Calculated properties

one He atom on free-standing monolayer h-BN with a triangular 16-atom hole (ten B and six N) whose 12 rim atoms are replaced by O, faces of the relaxed defect differ, and one is labelled the upper face / HSE06-D3(BJ) on r2SCAN+rVV10 geometries (remark: r2SCAN+rVV10 missed its lab check on the few such cases measured) / adsorption energy (in its physisorption well on the upper side, negative if bound) -0.004 eV
ferroelectric orthorhombic HfO2 (space group Pca21) with 3.12% of the anion sites occupied by N and 3.12% by H, relaxed lattice, Hf32O60N2H2 simulation cell / DFT-PBEsol / mean static permittivity (at fixed strain) 22.0 / static permittivity along the long axis a (at fixed strain) 19.9 / static permittivity along b (at fixed strain) 23.4 / static permittivity along the polar axis c (at fixed strain) 22.6
Ru on the Ni site at the (111) twin boundary in MnP-type NiSi, boundary loaded with 0.88 solute atoms per nm² / DFT-r2SCAN / shortest Ru-Si distance 2.40 Å / shortest Ru-Ni distance 2.77 Å / expansion normal to the boundary, relative to the clean one 0.00 Å
monoclinic ZrO2 (P21/c), Ge on Zr's site next to a vacancy of O, charge -1, spin 1/2, on the O site with 3 Zr at a mean 2.09 Å, about C1 symmetry, nucleus: Zr with 6 O at 2.04 to 2.28 Å, 2.89 Å from the atom with the most spin / PBEsol on HSE06 geometries (remark: the isotropic part is numerically unsure by about 3 MHz; the isotropic part lacks core polarization) / isotropic ⁹¹Zr hyperfine coupling a -17.7 MHz
magnesia, N_O–F_O, charge +1, spin 1/2, about C2 symmetry, nucleus: F with 6 Mg at 2.17 to 2.25 Å, part of the defect, 2.98 Å from the atom with the most spin / DFT-HSE06 (remark: in a test radical the isotropic part was over 25% off the all-electron value) / isotropic ¹⁹F hyperfine coupling a -13.4 MHz / axial ¹⁹F hyperfine coupling b (A∥ = a + 2b) 1.01 MHz
Cu_Ti at the Σ5 (310)[001] symmetrical tilt grain boundary in B1 TiN, solute coverage of one atom per 0.57 nm² / RPBE (remark: not checked against measurements) / Rice-Wang change in the work of separation per solute atom (negative if embrittling) (solute at its most stable site on either fracture surface) -0.32 eV
gaseous OMCTS, name: octamethylcyclotetrasiloxane / binary-encounter-Bethe (BEB) theory on G0W0 levels//ωB97X-D3(BJ) (remark: this method missed its lab check) / peak total electron-impact ionization cross section 43.5 Å²
Cu(P(CH3)3)(acac) adsorbed on Al-terminated θ-CuAl2(001) precovered with 5.5 C2H5 per nm², 1.83 nm² cell, acac: acetylacetonate / optB88-vdW//rev-vdW-DF2 (remark: the same calculation in rev-vdW-DF2 missed its lab check on clean surfaces; the surface itself rearranges; an adsorbed state may be short-lived; it may split as it lands) / adsorption energy (negative if bound) -1.11 eV